Calculated properties

We ran r²SCAN molecular dynamics on the recoil ejection of GeCl from the surface of Si0.5Ge0.5(100)-(2 × 1) with singly H-capped dimer atoms and 6.5 × 10¹⁴ cm⁻² of H replaced by Cl (7.902 eV of recoil energy imparted along the outward normal to the entire GeCl moiety, attached via 3 Ge–Si bonds with its Ge lying 2.09 Å beneath the topmost atom, 1.22 nm² simulation cell, 0 K, single run) and found that its strongest force attracting the GeCl species back towards the surface is 4.10 eV/Å, its height gain of the GeCl at peak restoring force is 1.13 Å, its GeCl exit angle relative to the normal as it clears the surface is 36 deg, its E_trans,∥(GeCl) on clearing the surface is 0.19 eV, its rotational and vibrational kinetic energy of GeCl on leaving the surface is 0.16 eV and its instantaneous kinetic energy of the substrate atoms as the GeCl breaks clear is 1.15 eV.